Calculated properties

With r2SCAN+rVV10, we obtain for a polar o-phase (Pca21) ZrO2 (001) film with 6 layers of metal ions and vacuum on both sides (polar axis c, 1×2 cell, with 2 × (OH⁻ added on the positive face and H⁺ added on the negative face), doped with 2 Lu for Zr and 1 O vacancy per 53 Å² cell, dopants in the outermost cation layer at the polarization's positive face) (remark: not checked against measurements) a solution energy (taking up bixbyite Lu2O3 and giving off monoclinic ZrO2) of 0.001 eV per Lu.